Calculated properties

At the r²SCAN level, Mg$_2$InGa$_2$ (100) (P4/mbm, no. 127) (Ga termination above Mg) shows a work function φ of 3.9 eV.

According to r2SCAN with HSE06 band edges, a Cu monovacancy ($\mathrm{V_{Cu}}$) in CaCuSF (P4/nmm, no. 129) has a (-1/0) acceptor level above the valence band of 0.11 eV and a (-1/0) acceptor level below the conduction band of 2.79 eV.